DFT results

1. bare Mo(110) versus amorphous SiO2 with 4.1 OH per nm², initial uptake of bis(tert-butylimido)bis(dimethylamido)molybdenum after the inhibitor ethanol (100 Pa; a layer with a one-molecule gap in each cell wherever it stays), precursor at 10 Pa: transition-state theory on r²SCAN+rVV10 (no better than guessing on published processes) (remark: this method missed its lab check on sticking probabilities; first steps on ideal surfaces, not a film's selectivity; one patch of a glass that a learned potential made; the slab has a lower form; this approach missed its lab check on selectivity; uptake on Mo(110) is rough; uptake on SiO2 may be too high) log10 uptake rate on Mo(110) minus log10 uptake rate on SiO₂ at 150 °C -28.1, log10 uptake rate on Mo(110) minus log10 uptake rate on SiO₂ at 250 °C -25.0